Computed values

According to r²SCAN, a nitrogen–nitrogen defect pair (N_C–N_i) in 4H-silicon carbide (4H polytype, charge 0, Cs symmetry, local vibrational mode: the 3rd highest of 5) has a ¹⁴N → ¹⁵N isotope shift of the harmonic frequency with both defect N atoms substituted of -25.3 1/cm.

At the LAK on r2SCAN geometries level, a Zn atom (bonded to 4 O at 1.92 to 2.09 Å) in amorphous In-Ga-Zn oxide (In:Ga:Zn = 1:1:2) (defect-free, quenched sample 4) (remark: such values missed their lab check; a learned potential made the glass) shows a ⁶⁷Zn NQCC (C_Q) of 32.7 MHz.

According to HSE06, an nitrogen vacancy in a stack of (001)-oriented monoclinic HfO2 between two TiN(111) electrodes (depth in electrode 1.1 Å (from interface 1), coordination 6 Ti, sheet density 6.3×10¹³ cm⁻²) (remark: one site in one model; far spins add noise; not checked against measurements) has an E_form (E_F = electrode Fermi level, μ referenced to molecular N2) of 3.37 eV.

At the r2SCAN+rVV10 level, an unsupported (011) nanosheet comprising 8 cationic layers of orthorhombic Pca21-Hf0.5Zr0.5O2 (polar axis c, Hf and Zr in alternate planes, with 1 × (3 O replaced by 2 N) on each face per 37 Å² cell) (remark: not checked against measurements) shows a (d_7,8 − d_bulk)/d_bulk for cation planes numbered from the +P face of -8.1 %.

According to TASK on r2SCAN geometries, InP (F-43m) with Cd on 3.12% of the In sites (6.1×10²⁰ cm⁻³) (periodic array of neutral dopants, at the undoped r2SCAN+rVV10 lattice, no spin-orbit coupling) (remark: not checked against measurements) has a hole–dopant scattering potential (rms matrix element × cell volume) for states 0.53 Å⁻¹ apart and 0.23 eV from the band edge of 58 eV Å³.

At the optB88-vdW//r2SCAN+rVV10 level, the reaction N-H* + WCl5 → N-WCl4* + HCl at a full inhibitor layer of acetylacetone (enol) (bound by Hacac + NH2* → C5H7O2* + NH3; 3.4 per nm²), less one molecule per cell, on non-crystalline Si3N4 with 4.3 surface NH2 and 4.3 surface NH per square nanometer (1.16 nm² periodic slab model) (remark: not checked against measurements; from a constrained structure, not a true saddle; its edge-sharing tetrahedra may be unusually reactive; one patch of a glass that a learned potential made; the slab has a lower form; the true top may be higher) shows an E_TS − E(separated reactants) of 0.14 eV, an activation barrier from the adsorbed state of 2.02 eV and an inhibitor-induced shift in transition-state energy (inhibited minus uninhibited surface, each at its best site) of 1.62 eV.

At the r2SCAN+rVV10 level, Si2Cl6/a-SiO2 (dried surface, strained exposed Si, 1.4 free OH nm⁻²) (molecular adsorption, coverage 0.69 nm⁻²) (remark: one small patch, and a learned potential made the glass; the surface is metastable, as it has a lower form; at best metastable, as a reacted form is lower in r2SCAN+rVV10) shows a Bader charge on the adsorbate (net, positive for electron loss) of 0.03 e and a ΔE_vac on adsorption of -0.01 eV.

At the transition-state theory on HSE06//r2SCAN+rVV10 with r2SCAN+rVV10's prefactor level, an individual Pd atom on an uncovered GaN(10-10) substrate (remark: the same calculation in r2SCAN+rVV10 missed its lab check on barriers) shows a per-path rate constant for hopping in the lowest-barrier direction at 25 °C of 4200 s⁻¹, a per-path rate constant for hopping in the lowest-barrier direction at 100 °C of 230000 s⁻¹, a per-path rate constant for hopping in the lowest-barrier direction at 250 °C of 2.3e+07 s⁻¹ and a per-path rate constant for hopping in the lowest-barrier direction at 400 °C of 2.9e+08 s⁻¹.

At the PBEsol on r2SCAN+rVV10 geometries level, an unsupported (111) nanosheet comprising 3 cationic layers of orthorhombic Pca21-ZrO2 (polarized along c, with OH⁻ and H⁺ bound to the positive and negative surfaces respectively, each at a coverage of 1 per 46 Å²) (remark: not checked against measurements; sensitive to the arrangement of H) shows a vacuum level offset ΔE_vac (positive polar face minus negative polar face) of 0.33 eV.

At the r2SCAN ΔSCF on r2SCAN+rVV10 geometries level, a surface Hf atom (bonded to 6 O, and to F of the adsorbate; 3.1 Å below the adsorbate-free surface's top heavy atom) beside intact adsorbed SiF4 on OH-terminated amorphous HfO2 (6.7 OH nm⁻²) (at a coverage of 0.84/nm²) (remark: its lab check passed, but had no case like this; one small patch, and a learned potential made the glass; less sure for a transition metal in a compound) shows a binding energy offset of the hafnium 4f7/2 photoemission peak from the substrate's own peak of 0.72 eV, an initial-state contribution to the Hf 4f7/2 core-level shift relative to the substrate peak of 0.56 eV and a final-state term of ΔE_B(Hf 4f7/2) relative to the substrate peak of 0.16 eV.

At the PBEsol level, w-ZnS:Ca with Ca at 16.7% of cation sites (stress-free, Zn40Ca8S48 SQS supercell, one configuration, monodomain) (remark: not checked against measurements; uncertain, as one strain is very soft; functionals disagree widely) shows a piezo coefficient d33 of 16.3 pm/V.

According to transition-state theory on rev-vdW-DF2//r2SCAN+rVV10, bis(cyclopentadienyl)dihydridomolybdenum adsorbed on a full inhibitor layer of bis(dimethylamino)dimethylsilane (bound by SiMe2(NMe2)2 → SiC6H17N2* + ½ H2; 2.0 per nm²), less one molecule per cell, on Mo (110), bare (1.54 nm² periodic slab, gas held at 10 Pa) (remark: not checked against measurements; with estimated vibrations) has a log10 of the equilibrium fractional coverage by the intact molecule at 250 °C, ignoring reactions of 0.0.

At the r2SCAN+rVV10 level, wurtzite AlN with Ca on 16.7% of the cation sites and Si on 16.7% of the cation sites ((0001) film at +2% biaxial strain, one quasi-random Al32Ca8Si8N48 cell) shows a crystal density of 3.155 g/cm³, an effective polar phonon frequency normal to the c axis of 555 1/cm and an effective polar-mode frequency along the c-axis of 528 1/cm.

According to HSE06, Ru2MgSc3 [P4/mmm, tetragonal] (crystal structure from r2SCAN) has a ballistic-limit conductance per cross-sectional area, current crossing the (001) plane of 0.556 ×10¹⁵ S/m², a ballistic-limit conductance per cross-sectional area, current crossing the (100) plane of 0.522 ×10¹⁵ S/m², a ballistic-limit conductance per cross-sectional area, current crossing the (110) plane of 0.591 ×10¹⁵ S/m², a ballistic-limit conductance per cross-sectional area, current crossing the (101) plane of 0.566 ×10¹⁵ S/m² and a ballistic-limit conductance per cross-sectional area, current crossing the (111) plane of 0.603 ×10¹⁵ S/m².

According to RPBE//r2SCAN+rVV10, the reaction Zr* + 4 F* + Hhfac(g) → Zr vacancy + ZrF3(hfac)(g) + HF(g) at a top Zr atom (originally bonded to 6 F) on β-ZrF4 (-111) surface (in-plane supercell area: 1.80 nm2) (remark: r2SCAN+rVV10 missed its lab check on which materials etch) has an overall reaction energy, normalised to the number of atoms removed of 0.76 eV.

According to HSE06, Mg on In's site with added H near the interface of amorphous Al2O3 on amorphous In3GaZn2O8 (2.4 Å into the amorphous In3GaZn2O8 from interface 1) (remark: one site in one model; includes a wider rearrangement of the stack; not checked against measurements) has an E_b(H) referenced to H interstitial 5.3 Å inside a-In3GaZn2O8, bound > 0, E_F = E_V of a-In3GaZn2O8 of -0.37 eV and a binding energy relative to interstitial H 5.3 Å into amorphous In3GaZn2O8, bound positive, midgap Fermi level of amorphous In3GaZn2O8 of -0.26 eV.